Calculated properties

Formula & Method & Remark & Thermochemical threshold energy at 0 K [eV] \\
\hline
dissociative electron attachment to gas-phase SnF(OH)₃ producing SnF(OH)₂⁻ and OH & B2GP-PLYP-D3(BJ)//ωB97X-D3(BJ) & not checked against measurements & 0.32 \\
gas-phase electron-impact dissociative ionization e + TiCl(OH)₂ → TiCl(OH)⁺ + OH + 2e & CCSD(T)//ωB97X-D3(BJ) & not checked against measurements & 12.66 \\